Calculated properties

At the HSE level, Y₂Cu₂O₅ (Pnma, no. 62) shows a calculated Eg of 2.6 eV. According to HSE, CuGaSiTe4 (I-4) has a calculated Eg of 0.8 eV. At the HSE level, Ba₆Al₁₂O₂₃(O₂) (C2, no. 5) shows a calculated Eg of 5.8 eV. At the r²SCAN level, Sr₂Ag₂O₅ (P4₂/m, no. 84) shows a calculated Eg of 0.0 eV. At the GW (G₀W₀@r2SCAN) level, AlSi₄C₄N (Pmn2₁, no. 31) shows a calculated Eg of 2.7 eV. At the HSE level, CsTlI4 (P21/c) shows a calculated Eg of 2.0 eV. At the HSE level, WSi₂N₄ (P6̄m2, no. 187) shows a calculated Eg of 2.5 eV. At the HSE level, Rh₄Ir₂In₃SbS₄ (P2, no. 3) shows a calculated Eg of 0.3 eV. According to r2SCAN+rVV10, MgIn₄As₄Te (C2/m, no. 12) has a calculated Eg of 0.0 eV. According to r2SCAN+rVV10, Ru₂ZnSn (Fm3̄m, no. 225) has a calculated Eg of 0.0 eV. At the G0W0 with spin-orbit coupling level, CsIn₄As₃Se₂ (P4₂/mmc, no. 131) shows a calculated Eg of 1.0 eV. At the GW (G₀W₀@r2SCAN) level, Nd2ZnO4 (P42/ncm) (start: r²SCAN) (remark: 4f levels left out) shows a calculated Eg of 3.6 eV.